Computed values

Crystal	Space group	System	Method	Remark	Result
O at the Σ5 (310)[001] symmetric tilt grain boundary in fcc Ir	-	1.07 solute atoms per nm²	r2SCAN meta-GGA	this method missed its lab check	segregation energy at the most stable site, relative to the most stable site in bulk Ir (negative = bound) -1.35 eV
clean Mo(110) single-crystal surface	-	ordered monolayer of the carboxylic acid C19H38O2 (R-COOH → RCOO* + ½ H2, R = octadecyl), 4.09 molecules/nm², 2 per cell	optB88-vdW on rev-vdW-DF2 geometries	this kind of calculation missed its lab check; such changes were mostly too negative; noisy by about 0.05 eV; a carboxylate has bent over, and binds through its carbon too	coating-induced work function change -0.83 eV
amorphous Al2O3 with 7.2 F per nm²	-	reaction MoF6 → MoF5* + F*, 1.11 nm² cell, gas at 10 Pa	transition-state theory on HSE06-D3(BJ)//r²SCAN+rVV10	r2SCAN+rVV10 missed its lab check on sticking probabilities; a lower, reacted state exists; includes a rearrangement of the surface; one patch of a glass that a learned potential made; the slab has a lower form	Arrhenius activation energy of the reaction from the adsorbed state at 250 °C 0.11 eV; log10 of the rate constant from the adsorbed state in s⁻¹ at 250 °C 12.5; base-10 logarithm of the per-site forward rate in s⁻¹ at 250 °C, assuming no reverse reaction 4.2
reaction Ti(N(CH3)2)4* → Ti(CH3NCH2)(N(CH3)2)3* + H* on Si-terminated C49-TiSi2(021) (axes a < c < b)	-	-	harmonic transition-state theory on rev-vdW-DF2	this method missed its lab check on barriers	lg(k$_{fwd}$/s⁻¹) at 200 °C 4.1; lg(k$_{fwd}$/s⁻¹) at 300 °C 5.7; lg(k$_{fwd}$/s⁻¹) at 400 °C 6.8; base-10 logarithm of the per-site reverse rate constant in s⁻¹ at 300 °C and unit coverages -1.2; log₁₀ of the surface reaction probability per collision from the gas phase at 300 °C -3.6
fourth intermediate in the aqueous cleavage of the Si-O bond of SiF3-OSi(OH)3 (a cluster model of SiO2) by HF with H3PO4	-	3 further explicit waters, etchant at 1 mol/L, its parts already together, associative path; at this point: adduct	B3LYP-D4/C-PCM	-	Si–O(leaving group) distance 1.985 Å
clean (10$\bar{1}$0) surface of AlN	-	Cl atom (in Cl3Si; bonded to Si, and to Al of the surface) of reacted SiCl4 (split into Cl3Si (on Al and N) and Cl (on Al)), adsorbate coverage of 1.08 per nm²	HSE06 ΔSCF on r²SCAN+rVV10 geometries	its lab check passed, but had no case like this; other products may be lower	E$_B$(Cl 2p3/2) (adsorbate-free surface E$_{vac}$ = 0, calibrated to one experimental line) 205.45 eV
polar orthorhombic ZrO$_2$ with Ti substituting for 6.25% of the cations	-	(111) film, -2% epitaxial strain, one Zr$_{30}$Ti$_2$O$_{64}$ SQS supercell	r²SCAN+rVV10	-	cell volume per cation 32.78 Å^3; mean polar displacement of the anions from their fluorite sites 0.305 Å; mean in-plane stress (tensile positive) -8.2 GPa
aqueous reaction H2O + H6N2O2Si2 (SMILES O[Si]1(O)N[SiH2]N1) → Si(OH)3(NHSiH2NH2)	-	purely implicit solvation in pure water, undissociated molecules at 1 M	ωB97M-V/SMD//B3LYP-D4	checked against only a few measurements	G(products) − G(reactants) at 25 °C -90.6 kJ/mol; E$_{el}$(products) − E$_{el}$(reactants) -129.6 kJ/mol
rhombohedral dibismuth tritelluride	R$\bar{3}$m	point defect $\mathrm{As_{Te}}$, occupying the 6c position, with site-to-neighbor distances to 3 Bi and 2 Te averaging 3.36 Å	HSE06 + a hydrogenic model with r²SCAN's band mass	spin-orbit coupling matters here, and is left out; this method missed its lab check	acceptor ionization energy (-1/0) 0.00 eV; (-1/0) charge transition level below the CBM 0.83 eV
pristine m-HfO$_2$(001)	-	ordered monolayer of the thiol C6H6S (R-SH → RS* + H*, R = phenyl, H* on a surface anion), 2.53 molecules/nm², 2 per cell	rev-vdW-DF2	this kind of calculation missed its lab check; includes a rearrangement of the surface	z$_{max}$(molecules) − z$_{max}$(uncoated surface), excluding H atoms 4.1 Å
neutral Ni atom interacting with a neutral Ru atom in vacuum	-	lowest state found, a positive value means Ru is the positive end of the dipole	scalar-relativistic r²SCAN	-	dipole moment at R = 0.7 Å 2.38 D; dipole moment at R = 0.8 Å 2.35 D; dipole moment at R = 0.9 Å 2.11 D; dipole moment at R = 1 Å 1.98 D; dipole moment at R = 1.1 Å 1.93 D; dipole moment at R = 1.2 Å 1.88 D
cubic metallic silver	Fm$\bar{3}$m	unsupported Ø 0.48 nm nanowire with [110] axial orientation, made, 3 atoms in one repeat length	RPBE on rescaled r²SCAN geometries	-	density of states at the Fermi level 0.603 states/(eV atom)